First-principles data

Task: estimate the B3LYP-D4/C-PCM with 12 explicit outer waters result for aqueous-phase [Cr(C$_2$H$_4$O$_7$P$_2$)(H$_2$O)$_4$]− (octahedral, quartet, ligand bound by 2 phosphoryl O, protonated at alcohol O; ligand, in any protonation state: 1-hydroxyethane-1,1-diphosphonate).
Answer: Cr–O(ligand phosphoryl) bond distance (mean) 1.939 Å, average Cr–OH₂ bond length 2.037 Å, H-bond count with outer waters (solute as donor) 7 and H-bond count with outer waters (solute as acceptor) 9